First-principles data

At the ωB97X-D3(BJ) level, the gas-phase oxidative addition Rh(hfac)(CO)2 + CH4 → RhH(hfac)(CH3)(CO)2 (hfac: hexafluoroacetylacetonate) shows a Hirshfeld (stockholder) charge of rhodium in the product of 0.38 e.